First-principles data

formula, space group, case, functional, remark, result
4H-SiC, P63mc, "Bi on Si's site, 4H polytype, hexagonal (h) Si site, charge +1, no free-carrier scattering, 1e20 defects/cm³", HSE06 (partly with r2SCAN force constants) + T-matrix and Boltzmann transport, "the same calculation in r2SCAN missed its lab check on dopants that give free carriers; the defect's scattering is probably a little low; from a small supercell, whose images affect the defect strongly", average phonon-defect scattering rate at 2 THz due to force-constant changes only 0.034 ns⁻¹; average phonon-defect scattering rate at 3 THz due to force-constant changes only 0.22 ns⁻¹; average phonon-defect scattering rate at 4 THz due to force-constant changes only 0.94 ns⁻¹; average phonon-defect scattering rate at 6 THz due to force-constant changes only 10 ns⁻¹; average phonon-defect scattering rate at 8 THz due to force-constant changes only 82 ns⁻¹; average phonon-defect scattering rate at 12 THz due to force-constant changes only 32 ns⁻¹
gas-phase reaction Ti(OMe)3(OiPr) → Ti(OMe)3 + OiPr, -, -, a collision-limit estimate on ωB97M-V//PBE0-D3(BJ), "not checked against measurements; unsure, as CCSD(T) disagrees", common logarithm of an upper bound on the high-pressure-limit rate constant in s⁻¹ at 200 °C -21.2; common logarithm of an upper bound on the high-pressure-limit rate constant in s⁻¹ at 300 °C -13.8; common logarithm of an upper bound on the high-pressure-limit rate constant in s⁻¹ at 400 °C -8.6
monoclinic ZrO2, P21/c, "S on O's site, on the 4e site with 3 Zr + 1 O neighbours at a mean 2.21 Å", DFT (r2SCAN), -, "nearest-neighbour S–O distance, charge state +6 1.51 angstrom; magnitude of the S displacement from its lattice site for defect charge +6 1.36 angstrom; nearest-neighbour S–O distance, charge state +4 1.59 angstrom; magnitude of the S displacement from its lattice site for defect charge +4 1.03 angstrom; nearest-neighbour S–O distance, charge state +2 1.71 angstrom; magnitude of the S displacement from its lattice site for defect charge +2 1.38 angstrom"
amorphous SiO₂ with a surface OH concentration of 4.1 per nm², -, "reaction O-SiMe(OMe)2* + H2O → O-SiMe(OH)(OMe)* + MeOH (co-reactant's ligand exchange; following O-H* + SiMe(OMe)3 → O-SiMe(OMe)2* + MeOH; the grafted Si is bonded to one O of the surface), 1.45 nm² supercell", ωB97M-V//r2SCAN+rVV10, r2SCAN+rVV10 missed its lab check on barriers; one patch of a glass that a learned potential made, E_a from the adsorbed state 1.18 eV; E_TS − E(separated reactants) 0.71 eV; activation energy of the reverse reaction starting from the adsorbed products 0.92 eV
gas-phase dissociative ionization e⁻ + ZrCl4(SMe2) → ZrCl4⁺ + Me2S + 2 e⁻, -, -, B2GP-PLYP-D3(BJ)//ωB97X-D3(BJ), not checked against measurements, 0 K thermochemical threshold energy 12.17 eV
perovskite PbSnO3, -, "stress-free, space group R3c, pseudocubic axes a ≤ b ≤ c", DFT-PBEsol, -, cell length a 4.083 angstrom; b-axis lattice constant 4.083 angstrom; lattice constant c 4.083 angstrom; cell volume divided by the number of formula units 68.08 Å^3
bare silicon (001) surface with a 2×1 reconstruction, -, "band of the Si-H stretch of SiH bonded to three Si (one mode per cell) at the reacting site after the step SiHCl3(g) → SiCl3* + H* (at the two atoms of one dimer (bare Si and bare Si)), 2.4 nm² surface cell", DFT-PBEsol, not checked against measurements; the product may have lower forms, per-cell infrared absorption intensity for light polarized normal to the surface 5.2 km/mol
V(SiH₃)Cl₂⁻ formation by electron attachment to gas-phase V(SiH₃)Cl₃ with loss of a neutral chlorine atom, -, -, CCSD(T)//ωB97X-D3(BJ), not checked against measurements; some of this molecule's thresholds have a large triples correction, 0 K thermochemical threshold energy 0.93 eV
SnI₄ adsorbate on a hydroxylated α-Al₂O₃(0001) surface with a bridging OH coverage of 15.3 per nm², -, "intact molecule, surface coverage 0.73 nm^-2", r2SCAN+rVV10, -, "length of the shortest O-H···I H-bond, measured from the surface H atom to the acceptor 2.79 angstrom; largest change in I-Sn bond length on adsorption 0.011 angstrom"
Al₃Ti(110) slab with one In atom substituted at the Ti site 1.3 Å below its Al-terminated surface, -, relaxed In position: off-site, BEEF-vdW on rescaled rev-vdW-DF2 geometries, the same calculation in rev-vdW-DF2 missed its lab check on pure metals; not fully relaxed, "E_subst for In replacing Ti, with μ(In) = E(InH₃, gas) − (3/2)E(H₂, gas) and μ(Ti) = E(solid Ti) per atom -0.20 eV; ΔE_seg (this site minus the equivalent site at 4.0 Å depth) -0.53 eV"
clean W(110), -, "ordered monolayer of the carboxylic acid C7H6O2 (R-COOH → RCOO* + ½ H2, R = phenyl)", BEEF-vdW on rev-vdW-DF2 geometries, "not checked against measurements; a small difference, which magnifies errors", differential reaction energy per molecule from 4.04 to 4.72 molecules/nm² (negative = favorable) -1.8 eV
Ti(NH)Br₃* + H* → Ti(NH)Br₂* + HBr* step on the (100) surface of TiN with mixed N/Ti termination, -, -, rev-vdW-DF2, this method missed its lab check; freeing the products takes more than this barrier; a reactant or product has no intact minimum, barrier height from the separately adsorbed reactants 1.79 eV
NiRhAs, P4/nmm, r2SCAN structure, DFT (r2SCAN), -, areal ballistic conductance for transport normal to the (001) plane 0.217 ×10¹⁵ S/m²; areal ballistic conductance for transport normal to the (100) plane 0.289 ×10¹⁵ S/m²; areal ballistic conductance for transport normal to the (110) plane 0.261 ×10¹⁵ S/m²; areal ballistic conductance for transport normal to the (101) plane 0.268 ×10¹⁵ S/m²; areal ballistic conductance for transport normal to the (111) plane 0.257 ×10¹⁵ S/m²
Ga1 P1, -, "fluorine at the phosphorus position (F_P), off-centre F configuration, q = +2, n_def = 1 × 10^20 cm^-3, phonon–electron scattering omitted", HSE06 (partly with r2SCAN force constants) + T-matrix and Boltzmann transport, the same calculation in r2SCAN missed its lab check on dopants that give free carriers; the defect's scattering is probably a little low, average phonon-defect scattering rate at 0.5 THz due to force-constant changes only 0.064 ns⁻¹; average phonon-defect scattering rate at 1 THz due to force-constant changes only 1.3 ns⁻¹; average phonon-defect scattering rate at 1.5 THz due to force-constant changes only 11 ns⁻¹; average phonon-defect scattering rate at 2 THz due to force-constant changes only 66 ns⁻¹; average phonon-defect scattering rate at 3 THz due to force-constant changes only 76 ns⁻¹
WC(11-21) twin GB (WC prototype), -, -, RPBE, not checked against measurements, interfacial energy of the grain boundary 2.520 J m-2
low-density amorphous InGaZnO₄ (5.24 g/cm³), -, "O atom (bonded to 1 Ga and 3 Zn; 3.61 Å from the defect) at interstitial H (charge -1; as H on metal; nearest metals Ga at 1.6 Å, Zn at 3.1 Å, Zn at 3.2 Å, Ga at 3.2 Å and Zn at 3.3 Å)", HSE06 on r2SCAN geometries, such values missed their lab check; a learned potential made the glass; usually not the lowest form at this charge, ¹⁷O C_Q 2.11 MHz
an isolated pair of neutral O and S atoms, -, "lowest electronic state found, relative to the separate atoms", scalar-relativistic MP2, not checked against measurements, two-body interaction energy at 0.8 Å separation 65.86 eV; two-body interaction energy at 0.9 Å separation 32.60 eV; two-body interaction energy at 1 Å separation 13.94 eV; two-body interaction energy at 1.1 Å separation 3.690 eV; two-body interaction energy at 1.2 Å separation -1.732 eV; two-body interaction energy at 1.3 Å separation -4.391 eV
polar dissociation of an isolated GeCl₂I₂ molecule to GeCl₂I⁺ and I⁻ by electron impact, -, -, CCSD(T)//ωB97X-D3(BJ), not checked against measurements, 0 K thermochemical threshold energy 7.57 eV
bulk crystalline CoCl₂, R-3m, etch reaction CoCl2(s) + 2 PEt3(g) → CoCl2(PEt3)2(g), HSE06-D3(BJ)//r2SCAN+rVV10, only r2SCAN+rVV10 has a lab check's verdict; another spin state is close in energy, "overall reaction energy, normalised to the number of atoms removed -0.70 eV"
SiI₂OH(a) → SiIOH(a) + I(a) on the (110) face of CsCl-prototype RuSi terminated by both Ru and Si, -, -, RPBE//rev-vdW-DF2, not checked against measurements, reaction energy at infinite separation of the adsorbed species -0.10 eV
gas-phase reaction Al(iBu)3 + H2O → Al(iBu)2(OH) + isobutane, -, -, PBE0-D3(BJ), -, absolute value of the TS imaginary frequency 1164 1/cm; O-H distance of the breaking bond at the TS 1.168 angstrom; Al-C distance of the breaking bond at the TS 2.132 angstrom; C-H distance of the forming bond at the TS 1.519 angstrom; Al-O distance of the forming bond at the TS 1.906 angstrom
the gas-phase dissociative electron attachment e⁻ + MoCp2H2 → MoCp2H + H⁻, -, -, r2SCAN-D4//ωB97X-D3(BJ), not checked against measurements, 0 K thermochemical threshold energy 2.09 eV
β-Ga₂O₃, #12, "carbon–vacancy defect pair (C_O–V_O), ground-state configuration in each charge state", DFT (r2SCAN), its two charges lie on unlike sites or axes; not checked against measurements, "transition level ε(0/2+) measured from the VBM 1.87 eV; pressure dependence of the (+2/0) level above E_V, d(E_T − E_V)/dP 9 meV/GPa; d[E_C − ε(+2/0)]/dP 36 meV/GPa"
O-vacancy defect near the interface of an amorphous HfO₂ film on amorphous InGaZnO₄, -, "0.1 Å into the amorphous InGaZnO4 from interface 2, total charge 0, reaction: the O vacancy + H2 → 2 H on its cations", hybrid DFT (HSE06), one path at one site in one model; not checked against measurements, E_FS relative to neutral site + H₂(g) 0.47 eV
tetragonal BaTiO₃, #99, arsenic at the barium position (As_Ba), DD-RSH-CAM, the perfect host is probably unstable at 0 K, zero-phonon line energy E_ZPL for capture of an electron by the defect with charge +2 3.07 eV; relaxation energy for electron capture in charge state +2 1.74 eV; mean phonon energy ħω for electron capture at q = +2 65 meV; classical ΔE_b for nonradiative electron capture at charge +2 0.25 eV; vertical emission energy for radiative electron capture by the +2 state 1.33 eV; PL band width W(300 K) for electron capture by the +2 state 0.86 eV
beta-Si3N4, P63/m, "Ti on Si's site next to a vacancy of N, charge -3, spin 1, on the N site with 3 Si at a mean 1.74 Å, about Cs symmetry", PBEsol on HSE06 geometries, the ground state is unsure, total net spin on nitrogen atoms 0.37 electrons; total net spin on silicon atoms 0.47 electrons; total net spin on titanium atoms 1.15 electrons
GaN (P63mc) with Si on 6.25% of the Ga sites (2.7×10²¹ cm⁻³), -, "periodic array of neutral dopants, at the undoped r2SCAN lattice, no spin-orbit coupling", LAK on r2SCAN geometries, the same calculation in HSE06 missed its lab check, "calculated change in E_g on adding as many electrons to the undoped host in jellium -0.051 eV; blue shift of the absorption edge of the undoped host at the same electron concentration in jellium 2.135 eV; electron optical effective mass (undoped host, same electron concentration, jellium background) 0.625 m₀; unscreened free-carrier plasma energy of the undoped crystal with as many electrons and a uniform neutralising background 2.46 eV"
Ga1 N1, -, "platinum in an interstitial position (Ptᵢ), N↑ − N↓ equivalent to 1 μB at q = +1 and 0 μB at q = 0", HISS + one-dimensional multiphonon theory with HSE06 coupling, "other routes probably dominate; depends on where the coupling is taken; such values missed their lab check badly, and real capture can be far faster", direct MPE electron capture cross section at 300 K (initial charge +1) 1.5e-23 cm²
clean Cu(111), -, "reaction HfCp(NMe2)3 → Hf(NMe2)3* + C5H5* (HfCp(NMe2)3 = (cyclopentadienyl)tris(dimethylamido)hafnium), in-plane cell area 0.88 nm², pressure of the gas 10 Pa", transition-state theory on optB88-vdW//r2SCAN+rVV10, "r2SCAN+rVV10 missed its lab check on sticking probabilities; a lower path may exist; crowded by its periodic images; the product can fall back, so it assumes a further step that takes 1 s; with estimated vibrations", "common logarithm of the net per-site reaction rate in s⁻¹ at 150 °C, competition from other reactions ignored -6.7; common logarithm of the net per-site reaction rate in s⁻¹ at 250 °C, competition from other reactions ignored -6.5; common logarithm of the net per-site reaction rate in s⁻¹ at 350 °C, competition from other reactions ignored -6.6; common logarithm of the net per-site reaction rate in s⁻¹ at 450 °C, competition from other reactions ignored -7.7"
surface reaction SiHCl₃_ad → SiCl₃_ad + H_ad on Si-terminated MoSi₂(112) (tetragonal phase) in the presence of 12.1 coadsorbed O per nm², -, supercell area of 1.24 nm², RPBE//rev-vdW-DF2, "the layer has a lower arrangement that the search missed; the surface itself rearranges; may include a further rebuilding of the surface; only an estimate, as no saddle converged; it binds differently on the clean surface", "transition-state destabilization relative to the clean surface, both energies referenced to the gas (positive = less stable) 0.71 eV"
clean Ru(0001), -, "ordered monolayer of the alcohol C12H26O (R-OH → RO* + ½ H2, R = dodecyl), coverage 3.97 molecules nm⁻², 1 per surface cell", rev-vdW-DF2, not checked against measurements, "average reaction energy per adsorbate (uncoated surface and gas as reference, negative = favourable) -1.73 eV; monolayer formation energy per unit area from the uncoated surface and the gas (negative if favourable) -6.9 eV/nm²; Φ_bare 5.34 eV"
amorphous In-Ga oxide (In:Ga = 1:1), -, "Ga atom (bonded to 4 O; 3.23 Å from the defect) at an O vacancy holding one H (charge -1; as H on metal; the missing O was bonded to 2 In and 1 Ga; nearest metals In at 1.8 Å, In at 2.1 Å, Ga at 2.1 Å, In at 3.7 Å and Ga at 3.7 Å)", HSE06 on r2SCAN geometries, "such values missed their lab check; a learned potential made the glass; metals trap two of the electrons, and in HSE06 such forms are almost never as stable as charge +1", quadrupole interaction constant C_Q of the ⁷¹Ga nucleus -19.7 MHz